Simulation summary

Formula	System	Method	Remark	Initial-state Ga 1s core-level binding energy shift relative to the Ga average in the defect-free film [eV]	ΔE$_B$(Ga 1s, initial state) with respect to the same site in the defect-free cell [eV]
low-density a-InGaZnO$_4$ model with ρ = 5.53 g·cm⁻³	Ga atom (bonded to 4 O and 1 H; to 4 O without the defect; 1.96 Å from the defect) at interstitial H (charge -1; as H on metal; nearest metals Zn at 1.6 Å, Ga at 2.0 Å, Zn at 3.0 Å, Zn at 3.1 Å and In at 3.2 Å)	r2SCAN meta-GGA	not checked against measurements; a learned potential made the glass; usually not the lowest form at this charge; without the cell's charged background, about 0.2 eV higher per unit of positive charge; with the core hole its sign may differ	0.15	-0.13
non-crystalline In–Ga–Zn oxide with [In]:[Ga]:[Zn] = 1:2:1	Ga atom (bonded to 4 O; to 5 O without the defect; 2.42 Å from the defect) at an O vacancy holding two H (charge +2; as one H on metal and a hydroxyl; the missing O was bonded to 1 Ga and 3 Zn; nearest metals Zn at 1.8 Å, Zn at 1.9 Å, Zn at 2.1 Å, Ga at 2.4 Å and In at 3.4 Å)	r2SCAN meta-GGA	not checked against measurements; a learned potential made the glass; without the cell's charged background, about 0.2 eV higher per unit of positive charge; with the core hole its sign may differ	0.37	0.94
non-crystalline Ga$_2$O$_3$	Ga atom (bonded to 4 O; 3.91 Å from the defect) at interstitial H (charge -1; as H on metal; nearest metals Ga at 1.5 Å, Ga at 1.9 Å, Ga at 2.9 Å, Ga at 3.2 Å and Ga at 3.3 Å)	r2SCAN meta-GGA	not checked against measurements; a learned potential made the glass; usually not the lowest form at this charge; without the cell's charged background, about 0.2 eV higher per unit of positive charge; with the core hole its sign may differ	0.09	-0.07